* In6GaPAs6 in Imm2: r2SCAN theoretical largest E_g near the Fermi energy 0.228 eV, theoretical energy gap between occupied and unoccupied states 0.228 eV
* Hf6CuTe2 in P-62m: HSE06 DOS within ~0.2 eV of E_F 0.316 states/eV per atom